At the MS1 level, POBr3 (Aem2) shows an electron effective mass of 1.45 m_e.
According to DFT-PBEsol, SiP2O7 (P63/m) (+1% biaxial strain in the (0001) plane) has a unit-cell parameter a of 4.786 Å, a c of 12.02 Å, a mass density of 2.813 g cm⁻³, a mean nearest-neighbour distance of 1.551 Å, a shortest center-to-vertex distance in the P coordination polyhedron of 1.521 Å and a maximum first-shell bond length around phosphorus of 1.569 Å. Experimentally, unstrained SiP2O7 (AIII, monoclinic, P21/c) has a density of 3.046 g/cm³ (single crystal, X-ray density, X-ray diffraction).
According to DFT-r2SCAN, TiMo2Mn (F-43m) has an electronic density of states near the Fermi level (within about 0.2 eV) of 0.728 states/eV per atom and a mean carrier speed at the Fermi energy of 4.058 10⁵ m/s.
At the DFT (LDA) level, AgCdF3 (Pm-3m) shows an electron effective mass of 0.36 m_e.
According to DFT-r2SCAN, In3As2Sb (P-3m1) (+2.4% [0001] uniaxial strain) has a unit-cell parameter a of 4.036 Å, a c of 10.63 Å, a mass density of 6.821 g cm⁻³, a mean nearest-neighbour distance of 2.865 Å, a shortest center-to-vertex distance in the Sb coordination polyhedron of 3.115 Å and a maximum first-shell bond length around antimony of 3.115 Å.
At the MACE-MPA-0 (machine-learned potential) level, Mg3CdZn3O7 (R3m) (under biaxial strain of -2.4% in the (0001) plane) shows a cell volume per atom of 13 Å3/atom.
According to HSE06+D3, Hf2SnS4Se2 (P3m1) (at 2 GPa) has a theoretical lowest direct band-gap energy E_dir of 2.030 eV and a harmonic mean of the directional hole effective masses of 0.329 m_e.
At the DFT-PBEsol level, Ti2Co2Cu2GaAl (P-4m2) shows an E_form of -0.4 eV per atom.
At the MACE-MPA-0 (machine-learned potential) level, Mg7Sn (P-6m2) shows a single-crystal elastic constant C44 of 15.28 GPa, a Voigt-Reuss-Hill Poisson ratio ν_VRH of 0.322, a longitudinal wave speed cL in a polycrystal of 4.881 km s⁻¹, a polycrystalline transverse sound velocity of 2.503 km s⁻¹ and an elastic-constant Debye temperature TD of 293.7 K.
At the DFT-PBEsol level, Sr6Pt2Au (P-31m) (under biaxial strain of +2.4% in the (0001) plane) shows a cell volume per atom of 38 Å3/atom.
According to DFT-r2SCAN, Ga7N3As4 (R3m) (at 16 GPa) has a unit-cell parameter a of 3.498 Å, a c of 61.19 Å, a mass density of 6.374 g cm⁻³, a mean nearest-neighbour distance of 2.092 Å, a shortest center-to-vertex distance in the N coordination polyhedron of 1.892 Å and a maximum first-shell bond length around nitrogen of 2.073 Å.
At the DFT-PBEsol level, CoNi3SiGe (P3m1) (at 3 GPa) shows an electronic density of states near the Fermi level (within about 0.2 eV) of 0.566 states/eV per atom.